DFT (r2SCAN) gives the MoSi2-type PdZr2(001) surface (a half-occupied layer of Pd termination above Zr) a half the trace of the surface stress tensor (tensile positive) of 1.0 N/m. DFT (r2SCAN) predicts that the Rh3Se8(11-20) surface (space group R-3, #148) (a half-occupied layer of RhSe2 termination above Se) has a half the trace of the surface stress tensor (tensile positive) of 0.7 N/m.